{"formula": "GaN(10-10), with one F on each top Ga and one H on each top N, after replacing 4.1 N per nm² by 3 F each", "case": "0.99 nm² cell", "xc": "r2SCAN+rVV10", "remark": "from a provisional projection", "avg. F-Ga ICOHP (added F bonded to 3 Ga, ≥1 of them over 0.6 Å above it) [eV]": -3.00, "bond order (ICOBI) averaged over the bonds from added F to its Ga neighbours (3 bonded, one or more over 0.6 Å higher than the F)": 0.26}